Ga6Al2AsSb7 in P3m1, neutral Ga vacancy (site 5 of 6), 48-atom cell, from the pure elements by SevenNet-l3i5 (machine-learned potential) -> energy of formation 1.54 eV